We ran DFT (r2SCAN) on a Zn atom (neighbours O at 1.97, 1.98 and 2.17 Å; H at 1.53 Å; nearest metal Zn at 2.83 Å; 1.53 Å from the defect) at interstitial H (charge -1; as H on metal; nearest metals Zn at 1.5 Å, In at 2.0 Å, In at 3.3 Å, Zn at 3.6 Å and In at 3.7 Å) in amorphous multicomponent oxide with In, Ga and Zn cations in a mole ratio of 1:1:2 (remark: such values missed their lab check; a learned potential made the glass; usually not the lowest form at this charge; includes a lasting rearrangement of the glass) and found that its ⁶⁷Zn NQCC (C_Q) is -35.3 MHz and its asymmetry parameter η of the electric field gradient tensor is 0.81.

We ran transition-state theory on ωB97M-V//r²SCAN+rVV10 on the reaction C4H10O3P* + H* → BuPO3H2 at a full inhibitor layer of butylphosphonic acid (bound by BuPO3H2 + OH* → PC4H10O3* + H2O; 3.4 per nm²) on a-SiO₂ with a surface OH coverage of 4.1 per nm² (1.45 nm² periodic slab model) (remark: r2SCAN+rVV10 missed its lab check on layers' densities and losses; one patch of a glass that a learned potential made; other bonds change too; the slab has a lower form) and found that its log kb (base 10, backward reaction, s⁻¹) at 250 °C is 0.2, its Arrhenius-form activation energy for release of the gaseous product from the surface at 250 °C is 2.73 eV and its log10[k_des(product) (s⁻¹)] at 250 °C is -5.8.